Simulation summary

crystal  case  theory  remark  result
Si(110):H (1 H per top Si) + 4.8 HF/nm²  recoil ejection of H from the surface, outward normal impulse on the hydrogen atom, bound to 1 surface silicon atom and recessed 0.05 Å from the highest atom, 1.25 nm² simulation cell at 0 K  r2SCAN+rVV10 on r2SCAN geometries  the same calculation in r2SCAN missed its lab check on differences between elements' cohesive energies  unrelaxed removal energy of neutral H (all atoms fixed) 3.83 eV
Si₀.₅Ge₀.₅(100)-p(2×2) (clean, buckled dimers)  recoil ejection of Ge from the surface, Ge given momentum along the outward surface normal, 3 Ge-Ge and 1 Ge-Si bonds to the rest of the surface, Δz = 1.50 Å below the highest atom, 1.22 nm² cell, 0 K  PBEsol on r2SCAN geometries  not checked against measurements  unrelaxed removal energy of neutral Ge (all atoms fixed) 6.86 eV
(1̄11) facet of monoclinic ZrO₂, bare before replacement of O by 2 F at 0.8 nm⁻²  recoil ejection of F from the surface, F bonded to 2 Zr atoms of the slab and 0.18 Å lower than the highest atom, initial velocity along the outward normal, 1.33 nm² supercell, T = 0 K  r²SCAN  not checked against measurements  unrelaxed removal energy of neutral F (all atoms fixed) 7.21 eV
clean (100) surface of iron  recoil ejection of Fe from the surface, Fe at the very top of the surface launched straight out along the normal, 9×Fe-Fe bonds, A = 0.65 nm², T = 0 K  r²SCAN  this method missed its lab check on differences between elements' cohesive energies  unrelaxed removal energy of neutral Fe (all atoms fixed) 5.42 eV
initially bare Ge(100), with buckled dimers (p(2×2)), then modified (added HCl: 4.7 per nm²)  recoil ejection of H from the surface, kick along the outward normal to the H atom, which has 1 H-Ge bond to the surface and lies 0.50 Å below the highest atom, 1.28 nm² cell at 0 K  RPBE on r2SCAN geometries  the same calculation in r2SCAN missed its lab check on differences between elements' cohesive energies  unrelaxed removal energy of neutral H (all atoms fixed) 3.01 eV
pristine AlN(101̄0)  recoil ejection of Al from the surface, Al recoil at polar 25° from the outward normal, random open azimuth, Al 0.21 Å below the topmost atom with 3 bonds to surface N atoms, 0.93 nm² slab cell, 0 K  RPBE on r2SCAN geometries  not checked against measurements  unrelaxed removal energy of neutral Al (all atoms fixed) 10.60 eV
GaN(0001) at an F coverage of 3/4 relative to the outermost Ga atoms  recoil ejection of F from the surface, outermost F atom with 1 F-Ga bond to the surface, recoil along the outward surface normal, 1.05 nm² cell, 0 K  PBEsol on r2SCAN geometries  not checked against measurements  unrelaxed removal energy of neutral F (all atoms fixed) 5.75 eV
pristine Cu(111) after an uptake of 27.3 H atoms nm⁻²  recoil ejection of Cu from the surface, Cu given momentum along the outward surface normal, 9 Cu-Cu and 4 Cu-H bonds to the rest of the surface, Δz = 0.98 Å below the highest atom, 0.66 nm² cell, 0 K  r2SCAN+rVV10 on r2SCAN geometries  the same calculation in r2SCAN missed its lab check on differences between elements' cohesive energies  unrelaxed removal energy of neutral Cu (all atoms fixed) 5.07 eV
pristine Al(110) after an uptake of 2.2 Br atoms nm⁻²  recoil ejection of AlBr from the surface, whole AlBr group kicked along the outward surface normal, 7 Al–Al bonds to the surface, group's Al atom 2.31 Å below the topmost atom, 0.90 nm² cell, 0 K  r²SCAN  this method missed its lab check on differences between elements' cohesive energies  frozen-geometry removal energy E_rem of neutral AlBr 2.44 eV
fluorinated m-HfO₂(1̄11) slab with F coverage of 18.3 nm⁻²  recoil ejection of O from the surface, O bonded to 4 Hf atoms of the slab and 2.94 Å lower than the highest atom, initial velocity along the outward normal, 1.31 nm² supercell, T = 0 K  r²SCAN  not checked against measurements  unrelaxed removal energy of neutral O (all atoms fixed) 9.63 eV
pristine NbN(100)  recoil ejection of Nb from the surface, Nb bonded to 5 N atoms of the slab and 0.35 Å lower than the highest atom, initial velocity along the outward normal, 0.78 nm² supercell, T = 0 K  RPBE on r2SCAN geometries  not checked against measurements  unrelaxed removal energy of neutral Nb (all atoms fixed) 8.32 eV
initially bare Mo(110), then modified (added S: 7.2 per nm²)  recoil ejection of MoS from the surface, kick along the outward normal to the group MoS as a whole with ligands that it shared with its neighbours, which has 10 Mo-Mo, 1 Mo-S and 3 S-Mo bonds to the surface and whose Mo lies 1.72 Å below the highest atom, 0.84 nm² cell at 0 K  r²SCAN  this method missed its lab check on differences between elements' cohesive energies  frozen-geometry removal energy E_rem of neutral MoS 10.22 eV